Calculated properties

When orthorhombic GaIn3PSb3 in Amm2 is calculated with MACE-MPA-0 (machine-learned potential), the ΔH_f is -0.10 eV/atom.

We ran LDA on orthorhombic AlAsGaP in I212121 and found that its ΔH_f is -0.46 eV/atom.

When tetragonal MgNbO6Ta in P42nm is calculated with MACE-MPA-0+D3(BJ) (machine-learned potential), the ΔH_f is -2.94 eV/atom.

We ran PET-OMat-S (machine-learned potential) on orthorhombic FeMnP2 in Pmn21 and found that its ΔH_f is -0.63 eV/atom.

We ran r²SCAN on trigonal Cd2ClP in P3m1 and found that its ΔH_f is -0.48 eV/atom.

As measured, TiS2 (P-3m1) has a formation enthalpy of -407.1 kJ/mol (298 K). When tetragonal titanium disulfide (TiS2) in I-42d is calculated with r²SCAN (remark: doubtful: it includes the strain energy of another functional's geometry), the ΔH_f is -1.25 eV/atom.

We ran r2SCAN+rVV10 on monoclinic HfSe4Ta in P2/m (remark: doubtful: it includes the strain energy of another functional's geometry) and found that its ΔH_f is -1.19 eV/atom.

Experiment gives Al2Cu (I4/mcm) a formation enthalpy of -9.75 kcal/mol (298 K). When C16 Al2Cu is calculated with LDA, the ΔH_f is -0.19 eV/atom.

We ran r²SCAN on orthorhombic Cd4MgPdPtZn in Fmm2 (remark: doubtful: it includes the strain energy of another functional's geometry) and found that its ΔH_f is -0.25 eV/atom.

We ran PBE on Lu4AlGa3O12 in R3 and found that its ΔH_f is -2.80 eV/atom.

When Hf2GeSiO8 in I-4 is calculated with MACE-MPA-0+D3(BJ) (machine-learned potential), the ΔH_f is -3.12 eV/atom.

Experimentally, ZnTe (F-43m) has a formation enthalpy of -0.6244 eV/atom (zincblende, 298 K). We ran LDA on ZnTe in F-43m (remark: doubtful: it includes the strain energy of another functional's geometry) and found that its ΔH_f is -0.36 eV/atom.

When an ultrathin sheet of NbS2Te6W3 is calculated with SevenNet-0 (machine-learned potential), the ΔH_f is -0.43 eV/atom.

We ran PW91 on trigonal Ge4SiSn in P3m1 (remark: doubtful: it includes the strain energy of another functional's geometry) and found that its ΔH_f is 0.07 eV/atom.

We ran PBE on monoclinic Al3As2In3Sb4 in Cm (remark: doubtful: it includes the strain energy of another functional's geometry) and found that its ΔH_f is -0.17 eV/atom.

We ran PBEsol on orthorhombic As2GaIn2P in Imm2 and found that its ΔH_f is -0.22 eV/atom.

When orthorhombic Cd5Pt5Sr2 in Amm2 is calculated with PBEsol, the ΔH_f is -0.47 eV/atom.

We ran PBE+D3 on Cd3Hg2STe4 in Cm (remark: doubtful: it includes the strain energy of another functional's geometry) and found that its ΔH_f is -0.33 eV/atom.

We ran rev-vdW-DF2 on an ultrathin sheet of 3R-indium monoselenide (1L) (remark: doubtful: it includes the strain energy of another functional's geometry) and found that its ΔH_f is -0.44 eV/atom.

We ran PBE+D3(BJ) on monoclinic MoSe4W in C2/m and found that its ΔH_f is -0.62 eV/atom.

We ran SevenNet-l3i5 (machine-learned potential) on Ta2NbSi6 in C222 and found that its ΔH_f is -0.50 eV/atom.

We ran PBE on wolframite-type scandium tantalate (remark: doubtful: it includes the strain energy of another functional's geometry) and found that its ΔH_f is -3.19 eV/atom.

When monoclinic Ga2S2Se in Cc is calculated with MACE-MPA-0 (machine-learned potential), the ΔH_f is -0.64 eV/atom.

We ran PBE+D3(BJ) on an ultrathin sheet of rhombohedral Cl3Ni3P3Te in R3 (1L) and found that its ΔH_f is -0.12 eV/atom.